First-principles data

Calculations on ScHfN2 (space group R-3m, #166) (wavelength: 633, thickness: 10) with DFT-PBEsol yield a plasma energy (minimum over polarisation directions) of 6.79 eV, a median-to-maximum ratio of the plasma frequencies along the three principal axes of 1, a width of the transparency window above the lowest plasmon of 0.23 eV, a power reflection coefficient at 633 nm of 87 %, a −Re(ε)/Im(ε) at a wavelength of 633 nm of 5.49 and a CIELAB lightness of 76.

With DFT-r2SCAN, we obtain for Ca2Po5Te (space group P4/mmm, #123) a plasma energy (minimum over polarisation directions) of 7.05 eV, a total solar absorptance of a smooth, flat surface of 17 %, a −Re(ε)/Im(ε) at a wavelength of 633 nm of 7.15, a power reflection coefficient at 633 nm of 92 % and a daylight transmittance at a film thickness of 10 nm of 78 %.

With r2SCAN+rVV10, we obtain for Ba3Mg2Au2Te2 (space group R-3m, #166) a plasma energy (minimum over polarisation directions) of 0.17 eV and a total solar absorptance of a smooth, flat surface of 56 %.

Calculations on BaPdAl (space group P4/nmm, #129) (wavelength: 633, thickness: 10) with DFT-PBEsol yield a plasma energy (minimum over polarisation directions) of 1.93 eV, a power reflection coefficient at 633 nm of 68 %, a −Re(ε)/Im(ε) at a wavelength of 633 nm of 0.74, a CIELAB lightness of 84, a color coordinate a* of 1 and a CIE b* of 9.

With r2SCAN+D4, we obtain for AcGeTe6 (space group Cm) (wavelength: 633, thickness: 10) a plasma energy (minimum over polarisation directions) of 0.70 eV, a power reflection coefficient at 633 nm of 53 %, a −Re(ε)/Im(ε) at a wavelength of 633 nm of 0.55, a CIELAB lightness of 74, a color coordinate a* of 6 and a CIE b* of 4.

With DFT-PBE, we obtain for ThSbTe (space group Immm, #71) (wavelength: 1064, thickness: 10) a plasma energy (minimum over polarisation directions) of 0.44 eV, a width of the transparency window above the lowest plasmon of 0.00 eV, a power reflection coefficient at 1064 nm of 49 %, a −Re(ε)/Im(ε) at a wavelength of 1064 nm of 0.00, a CIELAB lightness of 73 and a color coordinate a* of -3.

With DFT-PBE, we obtain for half-Heusler MgPdSb (wavelength: 633, thickness: 10) a plasma energy (minimum over polarisation directions) of 5.99 eV, a width of the transparency window above the lowest plasmon of 0.00 eV, a power reflection coefficient at 633 nm of 9 %, a −Re(ε)/Im(ε) at a wavelength of 633 nm of 0.00, a CIELAB lightness of 55 and a color coordinate a* of -5.

With DFT-r2SCAN, we obtain for Ca2HfN2H (space group P-3m1, #164) (wavelength: 1550, thickness: 10) a plasma energy (minimum over polarisation directions) of 1.51 eV, a median-to-maximum ratio of the plasma frequencies along the three principal axes of 1, a width of the transparency window above the lowest plasmon of 0.00 eV, a power reflection coefficient at 1550 nm of 64 %, a −Re(ε)/Im(ε) at a wavelength of 1550 nm of 0.60 and a CIELAB lightness of 56.

Calculations on CaMgCd (space group P4/nmm, #129) (wavelength: 1000, thickness: 10) with DFT-PBEsol yield a plasma energy (minimum over polarisation directions) of 3.89 eV, a median-to-maximum ratio of the plasma frequencies along the three principal axes of 1, a power reflection coefficient at 1000 nm of 77 %, a −Re(ε)/Im(ε) at a wavelength of 1000 nm of 0.78, a CIELAB lightness of 88 and a color coordinate a* of 1.

With DFT-PBEsol, we obtain for ZrNbC (space group Pnma, #62) (wavelength: 450, thickness: 10) a plasma energy (minimum over polarisation directions) of 2.40 eV, a power reflection coefficient at 450 nm of 43 %, a −Re(ε)/Im(ε) at a wavelength of 450 nm of 0.00, a CIELAB lightness of 75, a color coordinate a* of 0.00 and a CIE b* of 5.

Calculations on ZrICl (space group P2/m) with r2SCAN+rVV10 yield a plasma energy (minimum over polarisation directions) of 0.92 eV, a total solar absorptance of a smooth, flat surface of 52 %, a −Re(ε)/Im(ε) at a wavelength of 633 nm of 0.19, a power reflection coefficient at 633 nm of 50 %, a daylight transmittance at a film thickness of 10 nm of 80 % and a polarization-dependent reflectance difference (633 nm) of 47 points.

With DFT-PBEsol, we obtain for CaPt2Ge2 (space group P4/nmm, #129) (wavelength: 633, thickness: 10) a plasma energy (minimum over polarisation directions) of 2.19 eV, a power reflection coefficient at 633 nm of 67 %, a −Re(ε)/Im(ε) at a wavelength of 633 nm of 0.88, a CIELAB lightness of 81, a color coordinate a* of 1 and a CIE b* of 20.